{"compound": "NiBiO2S", "space_group": "#99", "method": "AM05", "magnetic moment [μ_B/atom]": 0.0}
{"compound": "Cr5Na4O12", "space_group": "#147", "method": "PBE+U", "magnetic moment [μ_B/atom]": 0.5}
{"compound": "MgCo2O3", "space_group": "P3m1", "method": "RPBE", "remark": "not the ground state", "magnetic moment [μ_B/atom]": 1.0}
{"compound": "Eu3SrO4", "space_group": "#221", "system": "in the unit cell of BaEu3O4", "method": "DFT (r2SCAN)", "magnetic moment [μ_B/atom]": 2.6}